DFT results

Q: What does DFT-PBEsol give for Co3Ge2Se2 (R-3m)?
A: The energy of formation is -0.2 eV/atom.

Task: estimate the PET-OMat-S (machine-learned potential) result for RhCo (R-3m).
Answer: energy of formation 0.1 eV/atom